First-principles data

| formula | space group | case | theory | remark | result |
|---|---|---|---|---|---|
| cyclo[CCHCHCHCHCH]* → cyclo[CCCHCHCHCH]* + H* on Ru/Si-terminated CsCl-type RuSi(110) | - | - | harmonic transition-state theory on optB88-vdW//rev-vdW-DF2 | the same calculation in rev-vdW-DF2 missed its lab check on barriers | lg(k_fwd/s⁻¹) at 200 °C 4.4; lg(k_fwd/s⁻¹) at 300 °C 6.0; lg(k_fwd/s⁻¹) at 400 °C 7.1; log10 of the reverse rate constant in s⁻¹ at 300 °C, per site at unit coverages 9.0 |
| Si-Si dimer bond cleavage step of silicon etching by aqueous OH⁻ (modeled at Si(OH)-Si in a cage of nine Si atoms cut from Si(100) and capped with H) | - | 3 further explicit waters, etchant at 1 mol/L, direct path with no adduct | ωB97M-V/C-PCM//B3LYP-D4 | this method missed its lab check | complexation free energy at 25 °C (reactant complex minus separated reactants) -21.8 kJ mol⁻¹; Gibbs energy at 25 °C of transition state 1 (Si–O formation with Si–Si scission) with respect to the infinitely separated reactants 42.3 kJ mol⁻¹; ΔG of the intermediate vs. separated reactants (bond broken, new group bound to the center, 25 °C) -46.7 kJ mol⁻¹; G_rel of the 2nd TS (H transfer, 25 °C, reference: reactants at infinite separation) -26.1 kJ mol⁻¹; ΔG_PC relative to isolated reactants (T = 25 °C) -100.2 kJ mol⁻¹ |
| reaction Ru(Me-amd)* → Ru(CH3NC(CH3)NCH2)* + H* on Ru(10-15) | - | Me-amd: N,N'-dimethylacetamidinate | optB88-vdW//rev-vdW-DF2 | the same calculation in rev-vdW-DF2 missed its lab check | forward activation barrier from the adsorbed reactant 0.65 eV |
| Ru(acac)2(CO)2 adsorbed on Al-terminated RuAl(100) | - | acac: acetylacetonate | optB88-vdW//rev-vdW-DF2 | the same calculation in rev-vdW-DF2 missed its lab check | surface binding energy of the adsorbate, E_b (negative if bound) -4.27 eV; formation energy referenced to solid Ru and gas-phase CH4, H2O and H2 9.51 eV |
| OH-terminated amorphous InGaZnO4 (6.9 OH nm⁻²) | - | In atom (bonded to 3 C, and to O of the surface) of intact adsorbed InEt3, coverage 0.86 per nm² | HSE06 ΔSCF on r2SCAN+rVV10 geometries | not checked against measurements; one small patch, and a learned potential made the glass; the surface is metastable, as it has a lower form | core-level In 3d5/2 binding-energy shift (relative to In bonded to 3 C in gaseous InEt3) -1.73 eV |
| aluminum nitride (AlN) | - | substitutional Ti on the Al site, charge +1, atom: Al with 4 N at 1.88 to 1.92 Å, 3.1 Å from the defect | r2SCAN ΔSCF | such values missed their lab check, which had only other elements | ΔBE(Al 2p) vs. defect-free bulk 0.56 eV; Al 2p BE shift due to initial-state effects, relative to the perfect lattice 0.60 eV; final-state term of the Al 2p CLS (referenced to the defect-free bulk) -0.04 eV |
| Si | - | defect pair of a substitutional N atom and a substitutional Zn atom, charge 0, spin 1/2, about Cs symmetry, nucleus: Si with 4 Si at 2.35 to 2.36 Å, 3.84 Å from the atom with the most spin, mean of 2 alike | PBEsol on HSE06 geometries | - | spin-up minus spin-down electron count in the atom's Voronoi cell 0.014 electrons |
| α-cristobalite SiO2(101) slab terminated with F at an areal density of 4.9 nm⁻² | - | etch step (*O)3SiF + CF4(g) → (*O)2SiF2 + *OCF3 (CF4 breaking the Si-O back bond), 1.63 nm² cell | r2SCAN+rVV10 | - | vacuum-referenced highest occupied eigenvalue of the slab prior to the step -9.39 eV; position of the slab's lowest empty level prior to reaction, with the vacuum level set to zero -2.33 eV; change Δp in the outward component of the cell's electric dipole moment from the starting surface to the activated complex 0.81 e Å |
| system of two uncharged Y atoms in free space | - | lowest electronic state found, relative to the separate atoms | scalar-relativistic PBE0 | not checked against measurements | interatomic potential at 1.3 Å 59.90 eV; interatomic potential at 1.4 Å 39.87 eV; interatomic potential at 1.5 Å 26.45 eV; interatomic potential at 1.6 Å 17.38 eV; interatomic potential at 1.8 Å 7.019 eV; interatomic potential at 2 Å 2.086 eV |
| amorphous Si2N2O with 1.7 NH2, 3.4 OH and 3.4 NH per nm² | - | SiH3Cl adsorbed, 1.18 nm² cell | transition-state theory on optB88-vdW//r2SCAN+rVV10 | not checked against measurements; one patch of a glass that a learned potential made; the slab has a lower form | Arrhenius activation energy of molecular desorption at 250 °C 0.39 eV; log10 of the rate constant for non-dissociative desorption in s⁻¹ at 150 °C 11.1; log10 of the rate constant for non-dissociative desorption in s⁻¹ at 250 °C 12.0; log10 of the rate constant for non-dissociative desorption in s⁻¹ at 350 °C 12.6; log10 of the rate constant for non-dissociative desorption in s⁻¹ at 450 °C 13.0 |
| native oxide of molybdenum, modeled as amorphous MoO3 with 4.1 OH per nm² | - | reaction O-H* + Ru(EtCp)(NC4H4) → O-Ru(EtCp)* + pyrrole (Ru(EtCp)(NC4H4) = (ethylcyclopentadienyl)(pyrrolyl)ruthenium), 1.46 nm² cell, gas at 10 Pa | transition-state theory on optB88-vdW//r2SCAN+rVV10 | r2SCAN+rVV10 missed its lab check on sticking probabilities; an upper limit; from a constrained structure, not a true saddle; one patch of a glass that a learned potential made; with estimated vibrations | Arrhenius E_a of the reaction from the adsorbed state at 250 °C 0.43 eV; log10 of the forward rate constant from the adsorbed state (s⁻¹) at 250 °C 8.5; log10 of the reactive sticking probability at 250 °C 0.0 |
| hydroxylated monoclinic HfO2 (-111) facet with 2.3 terminal OH and 2.3 μ-OH groups per nm² | - | surface O atom (bonded to 3 Hf, and to Zr of the adsorbate; 1.4 Å below the adsorbate-free surface's top heavy atom) beside intact adsorbed ZrCl4, coverage 0.76 per nm² | r2SCAN ΔSCF on r2SCAN+rVV10 geometries | its lab check passed, but had no case like this; at best metastable, as a reacted form is lower; a bond of the surface opens | O 1s core-level binding energy (CLBE, from the surface's pre-adsorption vacuum level, aligned to one measured peak) 535.45 eV; O 1s CLS relative to the substrate component 0.25 eV; O 1s CLS in the initial-state approximation, relative to the substrate peak 0.29 eV; final-state contribution to the O 1s core-level shift relative to the substrate peak -0.04 eV |
| bare TiN(100) | - | surface Ti atom (bonded to 5 N, and to N of the adsorbate; 0.1 Å below the adsorbate-free surface's top heavy atom) beside intact adsorbed HNMe2, coverage 0.86 per nm² | r2SCAN ΔSCF on r2SCAN+rVV10 geometries | its lab check passed, but had no case like this | Ti 2p3/2 CLS relative to the substrate component 0.17 eV; Ti 2p3/2 CLS in the initial-state approximation, relative to the substrate peak 0.26 eV; final-state contribution to the Ti 2p3/2 core-level shift relative to the substrate peak -0.09 eV |
| amorphous indium gallium zinc oxide with an atomic ratio of In:Ga:Zn = 2:2:1 | - | metal atom (of those within 4 Å) whose 1s level changes most at interstitial H (charge +1) | r2SCAN | such values missed their lab check, which had only other elements; a learned potential made the glass; some sites include a lasting rearrangement of the glass | 11-site mean of the magnitude of C_Q = eQV_zz/h for In-115 where the atom in question is In 242 MHz; unsigned quadrupolar coupling C_Q of the ¹¹⁵In nucleus, lowest value among 11 sites where the species is In 112 MHz; largest absolute ¹¹⁵In quadrupole coupling constant C_Q among 11 sites where the atom is In 373 MHz; ¹¹⁵In C_Q magnitude std. dev. (1σ, 11 In sites) 94 MHz; ¹¹⁵In NMR quadrupolar coupling magnitude abs(C_Q), averaged over the 7 sites with 5 In–O bonds each 248 MHz; ¹¹⁵In NMR quadrupolar coupling magnitude abs(C_Q), averaged over the 4 sites with 6 In–O bonds each 231 MHz |
| Al-Ca compound Al4Ca | I4/mmm, no. 139 | randomly placed Ca vacancies, 6.0 per 100 lattice sites, or 30% of the Ca sites | PBEsol | a cell changed shape, which a film might not allow | closest Ca···Ca contact 4.09 Å; minimum Ca–Al nearest-neighbor distance 3.18 Å; closest Al···Al contact 2.52 Å |
| transition state 2 for aqueous-phase rupture of the Si–N bond by H₂O in a Si(OH)3-NHCH3 cluster representing SiCN | - | 3 further explicit waters, in pure water, associative path; at this point: 2 H transfers | ωB97M-V/SMD//B3LYP-D4 | - | Wiberg bond index of the Si–N bond to the leaving group 0.43; IAO partial charge of the central Si 1.85 e; intrinsic atomic orbital (IAO) charge of the departing nitrogen -0.62 e |
| amorphous indium gallium zinc oxide with an atomic ratio of In:Ga:Zn = 4:2:3 | - | O atom (bonded to 2 In and 2 Ga; to 1 In and 2 Ga without the defect; 2.36 Å from the defect) at an O vacancy holding two H (charge +2; as one H on metal and a hydroxyl; the missing O was bonded to 3 In; nearest metals In at 2.0 Å, In at 2.2 Å, In at 2.2 Å, Ga at 3.0 Å and Zn at 3.1 Å) | r2SCAN | such values missed their lab check; a learned potential made the glass | C_Q(¹⁷O) 2.72 MHz; EFG asymmetry parameter η 0.67 |
| wurtzite AlN with Mg on 8.33% of the cation sites and Sn on 8.33% of the cation sites | - | stress-free, one quasi-random Al40Mg4Sn4N48 cell, single domain | HSE06 | not checked against measurements | e33 1.64 C/m2; e31 -0.64 C/m2; e15 -0.36 C/m2; piezoelectric modulus e31,f of a laterally clamped film -1.16 C/m2 |
| Ge | Fd-3m, no. 227 | in tension along [221], other stresses relaxed | HSE06 on r2SCAN geometries | the same calculation in r2SCAN missed its lab check; a rough estimate, from a coarse k-mesh | ideal tensile strength estimated at the r2SCAN peak strain 14.8 GPa |
| Ta(N(CH3)2)3(NH3) adsorbed on N-terminated ε-TaN(10-11) | - | - | rev-vdW-DF2 | - | shortest Ta–N bond length between adsorbate and surface 2.37 Å; nearest-neighbour distance from adsorbate Ta to surface Ta 2.91 Å; shortest N–Ta bond length between adsorbate and surface 2.19 Å; maximum Ta–N bond distance in the adsorbate 2.37 Å; maximum C–N bond distance in the adsorbate 1.49 Å |
| amorphous silicon oxycarbide with 9% C and no H (modelled as Si42C10O64) | - | one Xe atom, at one cell's lowest site, centred 3.56 Å from the nearest atom of the undisturbed glass, closest contact Xe to O 3.57 Å | r2SCAN+rVV10 | not checked against measurements; the glass is a bond-switching model | incorporation energy relative to the isolated gas species (negative if bound) -0.39 eV; zero-point energy (ZPE) contribution to the energy of solution 0.01 eV |
| lanthanum ruthenium phosphide (LaRu4P12) | Im-3, no. 204 | r2SCAN structure | PBEsol + Boltzmann transport with a constant mean free path | the same calculation in r2SCAN missed its lab check | Hall carrier concentration n_H at 295 K (from the magnitude of the mean R_H) 2.61 ×10²² cm⁻³; Hall mobility μ_H at 295 K per nanometer of mean free path 0.486 cm2/V·s |
| gaseous ReBr3 | - | name: rhenium tribromide | ωB97M-V without VV10//ωB97X-D3(BJ) | not checked against measurements | mean static electronic polarizability ⟨α⟩ 16.1 Å3 |
| CHC(a) → C2(a) + H(a) on the Mo(321) facet | - | - | rev-vdW-DF2 | - | stretched C-H bond length in the TS geometry (bond breaking) 1.43 Å; absolute value of the transition-state imaginary frequency, frozen slab 921 1/cm; q_Bader(ads) at the TS -1.57 e; ZPE correction to E_a,fwd -0.12 eV |
| (102)[010] symmetric tilt grain boundary in θ-CuAl2 | - | - | r2SCAN | not checked against measurements; may include another fault beside the boundary | γ_GB 0.357 J/m^2; interface excess volume per area -0.06 Å |
| wurtzite CdS | P63mc, no. 186 | substitutional Hf on the Cd site, in the growth that favours it most, with chemical potentials relative to the elements of -2.27 eV for Hf and 0 eV for Cd | r2SCAN+rVV10 with HSE06 band edges + a hydrogenic model with r2SCAN's band mass | not converged with the cell's size; not checked against measurements | formation energy E_f of the defect with charge +1 for a Fermi level at the top of the valence band 0.14 eV |
| β-Si3N4 (0001) facet functionalized with NH2 at 6.0/nm² and NH at 6.0/nm² | - | surface N atom (bonded to 2 H and Si, and to Al of the adsorbate; donating an H bond to N; level with the adsorbate-free surface's top heavy atom; one of 2 alike) beside the adsorbed product of the step N-H* + AlMe3 → N-AlMe2* + CH4, coverage 0.67 per nm² | PBEsol ΔSCF on r2SCAN+rVV10 geometries | its lab check passed, but had no case like this; the product may have lower forms | N 1s core-level binding energy (CLBE, from the surface's pre-adsorption vacuum level, aligned to one measured peak) 402.56 eV; N 1s CLS relative to the substrate component 2.01 eV |
| 5-atom Rh nucleus on a Ta(110) substrate | - | lowest heaped or upright form | r2SCAN+rVV10 | - | shortest Rh-Rh internuclear distance in the cluster 2.54 Å; shortest adsorbate–Ta(surface) distance 2.44 Å; Q_Bader of the cluster -3.16 e; m_s of the cluster (Hirshfeld, net) 0.0 Bohr magnetons; adhesion energy relative to the free cluster frozen in its supported geometry (positive = bound) 18.78 eV |
| amorphous indium gallium zinc oxide with an atomic ratio of In:Ga:Zn = 2:1:2 | - | O atom (bonded to 3 In and 1 Ga; 3.66 Å from the defect) at an O vacancy holding two H (charge +2; as one H on metal and a hydroxyl; the missing O was bonded to 2 In, 1 Ga and 1 Zn; nearest metals Zn at 1.9 Å, In at 2.2 Å, Ga at 2.4 Å, In at 2.6 Å and Zn at 3.2 Å) | r2SCAN | not checked against measurements; a learned potential made the glass; without the cell's charged background, about 0.2 eV higher per unit of positive charge; with the core hole its sign may differ | initial-state contribution to the O 1s binding energy shift from the average over O atoms in the defect-free film 0.18 eV; initial-state ΔBE(O 1s) vs. the same atom without the defect 0.00 eV |
| gallium nitride (GaN) | - | interstitial Ni atom | r2SCAN with HSE06 band edges | a lower state may be missing; less sure for a partly filled d or f shell; the host's gap may be too narrow | E(2+/+) - E_VBM 1.27 eV; E_CBM - E(2+/+) 1.95 eV; E(+/0) - E_VBM 2.05 eV; donor ionization energy (+/0) 1.17 eV |
| aqueous Si–O hydrolysis (cluster: Si(OH)3-OSi(OH)3, model for: SiO2, reagent: H2O, assisting species: H3PO4) | - | 3 further explicit waters, etchant at 1 mol/L, associative path | r2SCAN-D4/SMD//B3LYP-D4 | this method missed its lab check; the change with temperature is unreliable; a lower path may exist | log10(k_Eyring/s⁻¹) per bond at 80 °C with 1 mol/L etchant -0.6; log10(k_Eyring/s⁻¹) per bond at 160 °C with 1 mol/L etchant -0.3 |
| bare Ru(0001) surface relative to amorphous SiO2 with 4.1 OH nm⁻² | - | initial uptake of triethylaluminium after the inhibitor aniline (100 Pa; a full layer wherever it stays), precursor at 10 Pa | transition-state theory on r2SCAN+rVV10 (no better than guessing on published processes) | this method missed its lab check on sticking probabilities; first steps on ideal surfaces, not a film's selectivity; one patch of a glass that a learned potential made; the slab has a lower form; this approach missed its lab check on selectivity; uptake on Ru(0001) is rough | log10 of the uptake rate ratio of Ru(0001) to SiO2 at 150 °C 0.0; log10 of the uptake rate ratio of Ru(0001) to SiO2 at 250 °C 0.0; log10 of the uptake rate ratio of Ru(0001) to SiO2 at 350 °C 0.0 |